First-principles data

B2GP-PLYP-D3(BJ)//ωB97X-D3(BJ) gives the gas-phase dissociation SbCl2(NHMe) → SbCl2 + NHMe (remark: not checked against measurements) a ΔE_diss(0 K) of 2.65 eV.
scalar-relativistic PBE0 gives a pair of neutral Kr and Pb atoms in vacuum (lowest state found, referenced to the free atoms) (remark: not checked against measurements) an interaction energy ΔE_int at 0.35 Å of 10072.2 eV, an interaction energy ΔE_int at 0.4 Å of 6962.4 eV, an interaction energy ΔE_int at 0.45 Å of 4904.7 eV, an interaction energy ΔE_int at 0.5 Å of 3498.1 eV, an interaction energy ΔE_int at 0.6 Å of 1904.2 eV and an interaction energy ΔE_int at 0.7 Å of 1120.1 eV.
harmonic transition-state theory on rev-vdW-DF2 predicts that the reaction Ir(cyclo[CH2CHCHCHCHCH])(EtCp)* → Ir(EtCp)* + cyclo[CH2CHCHCHCHCH]* on Ir(111) (remark: this method missed its lab check on barriers) has a decadic logarithm of the forward rate coefficient in s⁻¹ at 200 °C of 6.9, a decadic logarithm of the forward rate coefficient in s⁻¹ at 300 °C of 7.9, a decadic logarithm of the forward rate coefficient in s⁻¹ at 400 °C of 8.7 and a log10 of the reverse rate constant in s⁻¹ at 300 °C, per site at unit coverages of -1.1.
r2SCAN predicts that Sc_La in hexagonal La2O3 (ground-state configuration in each charge state) (remark: the supercell may bias an open shell's anisotropy; not checked against measurements) has a formation energy shift per percent of tensile biaxial (001) strain, q = +1, at E_F = E_V of 122 meV/%, a lowest slope of formation energy vs. tensile strain among defect orientations, uniaxial stress along [100], charge +1, Fermi level at the valence band maximum of 18 meV/% and a maximum strain derivative of the defect formation energy over orientations, uniaxial tension along [100], charge state +1, Fermi level at the VBM of 26 meV/%.
PBEsol ΔSCF on r2SCAN geometries gives a Va_As-C_As pair in GaAs (charge +2, atom: C with 4 Ga at 1.98 to 2.09 Å, part of the defect) (remark: such values missed their lab check; one k-point can split like atoms by about 0.3 eV) a C 1s core-level shift with respect to C_As in the -1 charge state of 0.72 eV.
PBEsol on r2SCAN+rVV10 geometries predicts that Hf_Al at the 180° (10-10) domain wall in wurtzite AlN (zigzag IDB*, -2% biaxial strain perpendicular to c, q = +1, 92 Å² of wall per defect, moving wall constrained to stay flat) (remark: not checked against measurements) has an energy barrier for moving the defect-free domain wall over the same wall area of 3.561 eV.
CCSD(T)//ωB97X-D3(BJ) predicts that electron-impact ion-pair dissociation of gas-phase [LiCl]2 into LiCl⁺ and LiCl⁻ (remark: not checked against measurements) has a thermochemical threshold at 0 K of 11.23 eV.
RPBE//r2SCAN+rVV10 gives the etch step *Co + *I → CoI(g) (the Co is an adatom, and takes I from the terrace) on Co(0001) whose terrace holds 1.2 I atoms per nm² (surface unit cell of 0.84 nm²) (remark: not checked against measurements) a surface reaction energy before product desorption of 0.07 eV.
r2SCAN+rVV10 gives polar orthorhombic (Pca21) Hf0.5Zr0.5O2 with Gd on 3.12% of the cation sites and F on 1.56% of the anion sites (zero external stress, random alloy modelled by one Zr16Hf15GdO63F SQS) a mean Bader net atomic charge on gadolinium of 2.22 e, a mean Bader net atomic charge on hafnium of 2.73 e, a mean Bader net atomic charge on zirconium of 2.69 e, a mean Bader net atomic charge on oxygen of -1.36 e and a mean Bader net atomic charge on fluorine of -0.82 e.
r2SCAN+rVV10 gives a freestanding (111)-oriented ZrO2 thin film 5 cation layers thick, cut from the ferroelectric orthorhombic Pca2_1 phase (polar axis: c, in-plane lattice: relaxed, reference area: as cut, adsorbates: none) (remark: not checked against measurements; includes the effect of the field from its faces' net charge) an energy gained by relaxing the in-plane lattice of 9.4 meV per cation.
r2SCAN+rVV10 with HSE06 band edges predicts that Si_i in α-As2Se3 (remark: a lower state may be missing) has a transition level (0/2+) above E_v of 0.78 eV and a transition level (0/2+) below E_c of 1.22 eV.
optB86b-vdW predicts that a 3-layer stack of WS2 in AbA CaC AcA stacking (sites lettered from the bottom, anions in capitals) (remark: not checked against measurements) has a vertical distance between the adjacent surface atomic planes of layers 1 and 2, counted from the bottom of 3.069 Å and a vertical distance between the adjacent surface atomic planes of layers 2 and 3, counted from the bottom of 3.077 Å.
r2SCAN gives a Ga atom (bonded to 5 O; to 4 O without the defect; 3.87 Å from the defect) at interstitial H (charge -1; as H on metal; nearest metals In at 1.8 Å, In at 2.2 Å, Ga at 2.3 Å, In at 2.6 Å and Ga at 3.5 Å) in a-InGaO (In:Ga = 2:1) (remark: not checked against measurements; a learned potential made the glass; usually not the lowest form at this charge; without the cell's charged background, about 0.2 eV higher per unit of positive charge; with the core hole its sign may differ) an initial-state Ga 1s binding energy relative to the average for gallium in the defect-free film of 0.02 eV and a defect-induced initial-state shift in the Ga 1s binding energy of the same atom of 0.04 eV.
HSE06-D3(BJ)//r2SCAN+rVV10 gives the reaction GaCl3(g) → GaCl2* + Cl* (dissociative adsorption; GaCl2 goes to the Si rest atom and Cl to the Si adatom) at an adatom and the nearest rest atom (bare Si and bare Si) on clean Si(111)-(2×2) with adatoms (surface cell area 1.54 nm²) (remark: not checked against measurements) an E_ads before reaction (negative = bound) of -2.37 eV and a reaction energy ΔE, separated reactants → product of -2.82 eV.
rev-vdW-DF2 on r2SCAN+rVV10 geometries predicts that Pd adatom on free-standing graphene with a 21.8° tilt grain boundary of pentagon-heptagon pairs (remark: not checked against measurements; assumes that the spin changes freely) has a barrier to cross the sheet from its landing position of 6.39 eV.
r2SCAN+rVV10 with HSE06 band edges predicts that Ge_P in InP (remark: this method missed its lab check) has an acceptor level (-/0) above E_v of 0.24 eV and an acceptor level (-/0) below E_c of 1.17 eV. Experimentally, InP (F-43m) has a defect level above the valence band of 210 meV (for Ge, acceptor, P site). Experimentally, InP (zincblende, F-43m) has a defect level above the valence band of 210 meV (for Ge, deep acceptor).
r2SCAN gives an O atom (bonded to 1 Ga and 3 Zn; 2.80 Å from the defect) at an O vacancy (charge +2; the missing O was bonded to 4 Zn; nearest metals Zn at 2.3 Å, Zn at 2.7 Å, Zn at 2.8 Å, Zn at 3.4 Å and Zn at 3.7 Å) in a-GaZnO (Ga:Zn = 1:5) (remark: not checked against measurements; a learned potential made the glass; without the cell's charged background, about 0.2 eV higher per unit of positive charge; with the core hole its sign may differ) an initial-state O 1s binding energy relative to the average for oxygen in the defect-free film of 1.41 eV and a defect-induced initial-state shift in the O 1s binding energy of the same atom of 0.87 eV.
RPBE on rescaled PBEsol geometries gives the type A step (close-packed edge, {100}-type riser) between (111) terraces of NiSi2 (CaF2 type, unreconstructed, intact Si-Ni-Si terrace layer, step height 1 layer, vicinal plane (223), terrace width 15.4 Å, 3rd lowest-energy edge (PBEsol, midpoint μ), min. CN = 4 at Ni, ΔN_Si = −1 per period vs. bulk + terraces) (remark: the same calculation in r2SCAN+rVV10 missed its lab check) a formation energy per step period at the center of the chemical potential range bounded by the pure elements of 720 meV, a formation energy per unit length of step edge (chemical potentials centered between the pure-element bounds) of 185.9 meV/Å, a nickel-rich step-edge formation energy per repeat (μ_Ni at its pure-element value) of 486 meV and a silicon-rich step-edge formation energy per repeat (μ_Si at its pure-element value) of 954 meV.
RPBE-D3//r2SCAN+rVV10 predicts that Hf(NEtMe)4 adsorbed on α-cristobalite SiO2(101) with 4.9 Si-CH3 per nm² (coverage 0.61 per nm², intact) (remark: not checked against measurements) has an adsorption energy E_ads (negative = exothermic) of -0.70 eV.
harmonic transition-state theory on RPBE//rev-vdW-DF2 gives the reaction RuH(PF2)(PF3)* → RuH(PF2)* + PF3* on Ru(0001) (remark: an earlier saddle may be higher) a decadic logarithm of the forward rate coefficient in s⁻¹ at 200 °C of 5.4, a decadic logarithm of the forward rate coefficient in s⁻¹ at 300 °C of 6.7, a decadic logarithm of the forward rate coefficient in s⁻¹ at 400 °C of 7.6 and a log10 of the reverse rate constant in s⁻¹ at 300 °C, per site at unit coverages of 5.7.
PBE0-D3(BJ)//ωB97X-D3(BJ) predicts that the gas-phase ion-pair formation e⁻ + Zr(tBu)Cl3 → Zr(tBu)Cl2⁺ + Cl⁻ + e⁻ (remark: not checked against measurements) has a thermochemical threshold at 0 K of 8.03 eV.
r2SCAN+rVV10 predicts that a freestanding (011)-oriented HfO2 thin film 8 cation layers thick, cut from the ferroelectric orthorhombic Pca2_1 phase (polar axis [001], NH3-covered surfaces (3 NH3/37 Å² each)) (remark: not checked against measurements; includes the effect of the field from its faces' net charge) has a slab energy in excess of the bulk crystal and free NH3 at 0 K, divided by the total area of both surfaces of 0.603 J m⁻² and an E_form from bulk monoclinic P21/c and free molecular NH3 at 0 K of 219.4 meV per cation.
PBE0-D3(BJ)//ωB97X-D3(BJ) gives the gas-phase dissociative ionization e⁻ + Si2H6 → SiH3⁺ + SiH3 + 2 e⁻ (remark: not checked against measurements) a thermochemical threshold at 0 K of 11.38 eV.
HSE06 predicts that interstitial H near the Si(110)/SiO2 interface (5.2 Å deep in the amorphous SiO2 measured from interface #2, number of bonds: 1 to O for charge +1 e, 1 to Si for charge -1 e) (remark: one site in one model; its depth differs with its charge) has a net magnetic moment (spin only) in charge state -1 of 0.00 μ_B, a shortest interatomic distance from the H atom to a bonded neighbour, Si, charge state -1 of 1.53 Å and an atomic charge of H in the intrinsic atomic orbital basis, charge state -1 of -0.28 e.
r2SCAN gives Ta at the fcc Rh Σ5 (310)[001] symmetric tilt GB (solute at its minimum-energy site, area per solute 0.91 nm²) a shortest Ta-Rh distance from the solute of 2.62 Å, a Ta solute charge from Bader analysis of 1.64 e and a site volume of the Ta solute from Voronoi tessellation of 13.8 Å3.
HISS gives a Si dangling bond (backed by three C) with added H near the interface of SiO2 on 4H-SiC(1-100) (0.4 Å into the 4H-SiC from interface 2) (remark: one site in one model; a lower structure may be missing; the defect moves or rebonds away from this site; the same calculation in HSE06 missed its lab check) an E_bind of H (isolated-atom reference, positive = stable against loss of the atom), same charge +1 with and without the atom of 1.65 eV and an energy gained on binding a free H atom with the Fermi level at the top of the 4H-SiC valence band of 1.65 eV.
r2SCAN+rVV10 predicts that wurtzite GaN with Sr on 16.7% of the cation sites and Ge on 16.7% of the cation sites (stress-free, one quasi-random Ga32Sr8Ge8N48 cell) has a mean Bader net atomic charge on gallium of 1.63 e, a mean Bader net atomic charge on strontium of 1.45 e, a mean Bader net atomic charge on germanium of 2.01 e and a mean Bader net atomic charge on nitrogen of -1.67 e.
r2SCAN-D4//ωB97X-D3(BJ) predicts that the gas-phase dissociative electron attachment e⁻ + GaMe2(OAc) → GaMe(OAc) + CH3⁻ (remark: not checked against measurements) has a thermochemical threshold at 0 K of 3.20 eV.
B2GP-PLYP-D3(BJ)//ωB97X-D3(BJ) gives the gas-phase ion-pair formation e⁻ + AlH2(NEtMe2) → AlH(NEtMe2)⁺ + H⁻ + e⁻ (remark: not checked against measurements) a thermochemical threshold at 0 K of 7.95 eV.
ωB97X-D3(BJ) predicts that gaseous CuH2⁺ (singlet, rearranged, cation of: copper dihydride) has a charge on the Cu atom from Hirshfeld population analysis (HPA) of 0.84 e and a Hirshfeld atomic charge of each H of 0.08 e.
r2SCAN gives an O atom (neighbours Zn at 1.91 Å (which has 4 O), Zn at 1.91 Å (4 O), In at 2.06 Å (4 O); H at 2.27 Å; 2.27 Å from the defect) at interstitial H (charge 0; as H on metal; nearest metals Zn at 1.7 Å, In at 2.4 Å, Zn at 2.7 Å, Zn at 3.0 Å and Zn at 3.8 Å) in amorphous InGaZnO4 of low density (5.53 g/cm³) (remark: a learned potential made the glass; the structure isn't a minimum in HSE06; this form is never the stable one in HSE06) a local s spin magnetization inside the PAW sphere of 0.006 electrons and a spin-up minus spin-down p occupancy of the atom's PAW sphere of 0.096 electrons.
ωB97X-D3(BJ) predicts that the gas-phase reaction CH3CH2OH + Si(OH)3(Si(OH)3) → SiH(OH)3 + Si(OH)3(OCH2CH3) (second reactant: a molecular model of an oxygen vacancy, which is an Si-Si bond; surface modeled: silica) has a reaction entropy change ΔS at 298 K and a pressure of 1 bar of 10.8 J/(mol K) and a ZPE contribution to the enthalpy of reaction of -2.7 kJ/mol.